DFT results

HfSnS3Se (Imm2) by HSE06 → calculated widest gap near the Fermi level 0.936 eV, calculated gap between filled and empty levels 0.936 eV
monoclinic In₃Al₆B₂C (C2/m) by HSE06 → density of states within about 0.4 eV of the Fermi level 0.232 states/eV per atom
Zr2NiZn3 (P63/mmc), (10-10) surface, 4.4 Å film by PBEsol → density of states within about 0.2 eV of the Fermi level 1.002 states/eV per atom
ZrNb2VN4 (Pmm2), W substituting for Nb (site 1 of 2), 1 in 8 by PBEsol+DMFT → largest lasting moment of a d shell in the paramagnet 0.269 μB, largest instantaneous moment of a d shell 1.731 μB
VAlO3 (P21/m), (010) surface, 12.2 Å film by HSE06 (remark: not the ground state) → electron affinity 2.71 eV
tetragonal CuIn₅ (I4/mcm), (100)-oriented surface, slab thickness = 7.0 Å by PBEsol → work function 4.07 eV
trigonal ZrMo₃S₆Te₂ (P3m1), neutral antisite Mo on the Te sublattice (site 1 of 2), 36-atom cell, chemical potentials of the pure elements by r²SCAN+rVV10 → formation energy 3.95 eV
CmAs, (001) film, about 12 Å thick, with Sn for the outermost Cm by PBEsol → work function 5.05 eV
W5Mo3 (P4/mmm) by r²SCAN+rVV10 → density of states within about 0.4 eV of the Fermi level 0.495 states/eV per atom
Mg2Pd3Zn (P4/mmm), (110) surface, 6.3 Å film by HSE06 → density of states within about 0.2 eV of the Fermi level 0.324 states/eV per atom
orthorhombic Cd₂Zn₅HgS₂Te₆ (Amm2) by r²SCAN → mean electron effective mass 0.10 electron masses
Sr2IrCoSi2 (P-4m2), Ru substituting for Ir, 1 in 4 by HSE06 → density of states within about 0.4 eV of the Fermi level 0.430 states/eV per atom